Calculated properties

With r2SCAN, we obtain for La2NiPt4Ga3 (#115) a bulk-to-shear modulus ratio of 3.69. Calculations on MgTiNiIr (#216) with r2SCAN yield a bulk-to-shear modulus ratio of 3.42, a shear sound velocity of 2.27 km/s, a mean sound speed of 2.56 km/s and a θ_D of 316 K. Calculations on V2CrMn (Fm-3m) with r2SCAN yield a bulk-to-shear modulus ratio of 1.99, a shear sound velocity of 2.96 km/s, a mean sound speed of 3.30 km/s and a θ_D of 422 K. With r2SCAN+rVV10, we obtain for In2CrTe4 (#164) a bulk-to-shear modulus ratio of 2.72. With r2SCAN, we obtain for TiCo2Pt (#123) (remark: metallic, and in good metals electrons carry most of the heat) a bulk-to-shear modulus ratio of 1.83, a longitudinal acoustic velocity of 5.44 km/s, a shear sound velocity of 3.06 km/s, a mean sound speed of 3.41 km/s, a θ_D of 432 K and a theoretical minimum κ_L of 1.2 W/m-K. Calculations on MnZn15 (#187) with r2SCAN yield a bulk-to-shear modulus ratio of 2.21. Calculations on La4Rh7P6 (#229) with r2SCAN yield a bulk-to-shear modulus ratio of 3.25. With r2SCAN, we obtain for La5Ga2Te (#140) a bulk-to-shear modulus ratio of 2.07. Calculations on V3CrMn (Cmcm) with r2SCAN yield a bulk-to-shear modulus ratio of 1.92. With r2SCAN, we obtain for La2NiRhSn4 (#38) a bulk-to-shear modulus ratio of 2.65, a longitudinal acoustic velocity of 4.03 km/s, a shear sound velocity of 2.02 km/s and a mean sound speed of 2.27 km/s. With r2SCAN, we obtain for MnFe2Al3 (#47) (remark: metallic, and in good metals electrons carry most of the heat) a bulk-to-shear modulus ratio of 1.70, a longitudinal acoustic velocity of 6.57 km/s, a shear sound velocity of 3.77 km/s, a mean sound speed of 4.19 km/s, a θ_D of 529 K and a theoretical minimum κ_L of 1.4 W/m-K. Calculations on HfFeNi4 (#216) with r2SCAN yield a bulk-to-shear modulus ratio of 2.62.